First-principles data

Compound  Space group  System  Theory  Result
ScHf3  #194  -0.8% axial strain in the [0001] direction  PET-OMAD-S (machine-learned potential)  energy relative to the unstrained cell 0.628 meV/atom; uniaxial stress, positive in tension -1.126 GPa
In3GaN4  #8  (001) biaxial strain, ε = -1.2%  GFN1-xTB (tight binding)  energy relative to the unstrained cell 1.729 meV/atom; mean in-plane stress, positive in tension -1.460 GPa
InGaN2  P-4m2  -1% uniaxial strain along [100]  PBE  energy relative to the unstrained cell 0.872 meV/atom; uniaxial stress, positive in tension -1.979 GPa
GeBiSbS4  #160  (0001) in-plane biaxial strain of +2%, no out-of-plane cell relaxation  LDA  energy relative to the unstrained cell 7.438 meV/atom; mean in-plane stress, positive in tension 2.596 GPa
WTeSe  -  freestanding sheet, in-plane εxx = εyy = +2.25%  Stillinger-Weber (force field)  energy relative to the unstrained cell 13.03 meV/atom; mean in-plane stress, positive in tension 2.625 N/m
Sb4OSe4Te  #8  (100) biaxial strain, ε = -1.5%  SevenNet-0+D3(BJ) (machine-learned potential)  energy relative to the unstrained cell 2.211 meV/atom; mean in-plane stress, positive in tension -0.890 GPa
FePO3  #160  (0001) biaxial strain, ε = -0.5%  PET-OMat-S (machine-learned potential)  energy relative to the unstrained cell 0.467 meV/atom; mean in-plane stress, positive in tension -1.129 GPa
Pb2SSe  -  freestanding sheet, +2% uniaxial strain along the shortest lattice vector  MACE-MPA-0 (machine-learned potential)  energy relative to the unstrained cell 1.620 meV/atom; uniaxial stress, positive in tension 0.547 N/m
tistarite (titanium(III) oxide)  -  (0001) biaxial strain, ε = +1%  PET-OMat-S (machine-learned potential)  energy relative to the unstrained cell 1.591 meV/atom; mean in-plane stress, positive in tension 2.377 GPa
WMoS4  -  freestanding sheet, +1.5% uniaxial strain along the shortest lattice vector  MACE-MPA-0 (machine-learned potential)  energy relative to the unstrained cell 2.924 meV/atom; uniaxial stress, positive in tension 2.076 N/m
Cd3MgZn2O6  #157  +1% axial strain in the [11-20] direction  r2SCAN+D3(BJ)-ATM  energy relative to the unstrained cell 0.342 meV/atom; uniaxial stress, positive in tension 0.787 GPa
SnSiC2  #115  (100) biaxial strain, ε = -1%  LDA  energy relative to the unstrained cell 3.521 meV/atom; mean in-plane stress, positive in tension -4.415 GPa
CdZnSSe  #25  (010) biaxial strain, ε = -1%  SevenNet-l3i5 (machine-learned potential)  energy relative to the unstrained cell 1.360 meV/atom; mean in-plane stress, positive in tension -0.882 GPa
MgGa2GeN4  #82  (110) biaxial strain, ε = +1.5%  PET-MAD-S 1.6 (machine-learned potential)  energy relative to the unstrained cell 6.372 meV/atom; mean in-plane stress, positive in tension 5.747 GPa
MnFeCo2Ni4  #25  -2% axial strain in the [100] direction  MEAM (force field)  energy relative to the unstrained cell 1.965 meV/atom; uniaxial stress, positive in tension -2.751 GPa
LiH (lithium hydride)  #225  (111) biaxial strain, ε = -1.2%  PBEsol  energy relative to the unstrained cell 0.758 meV/atom; mean in-plane stress, positive in tension -1.324 GPa